Ti2MoS6, sheet by PBEsol → ΔH_f -1.05 eV/atom
NbFe4Co in F-43m by HSE06 (remark: doubtful) → ΔH_f 0.08 eV/atom
Mg3Pd4Al in I4/mmm by HSE06 → ΔH_f -0.92 eV/atom
BaSrSn2Se4 in P2/m by PBEsol → ΔH_f -1.20 eV/atom
KSbI4 in C2/m by PBEsol+D3 → ΔH_f -1.26 eV/atom
Sr2HfSnSe6 in P4mm by LDA (remark: doubtful: it includes the strain energy of another functional's geometry) → ΔH_f -1.14 eV/atom
Ag2HgGeS2Te2 in Aem2 by PBEsol → ΔH_f -0.12 eV/atom
Li3MgCr2Pd18 in I4mm by SevenNet-0 (machine-learned potential) (remark: not the ground state) → ΔH_f -0.28 eV/atom
Ta4W2Mo3 in P-3m1 by r²SCAN → ΔH_f -0.15 eV/atom
TaPd7 in C2/m by HSE06 (remark: doubtful: it includes the strain energy of another functional's geometry) → ΔH_f -0.42 eV/atom
AuSb3O6 in P2/m by PBEsol (remark: doubtful) → ΔH_f -0.98 eV/atom
NbCo4Ti5 in P4/mmm by MS-PBEl (remark: doubtful: it includes the strain energy of another functional's geometry) → ΔH_f -0.40 eV/atom
LaNiCd in P-62m by vdW-DF2 → ΔH_f -0.43 eV/atom
C11H12FAtN4O3 in P1 by r2SCAN+D3(BJ) (remark: doubtful: the cell isn't fully relaxed) → ΔH_f -0.29 eV/atom
Ba2GaSbO6 in Fm-3m by SCAN → ΔH_f -2.48 eV/atom
NaNbWO6 in P-42_1m by PBEsol → ΔH_f -2.42 eV/atom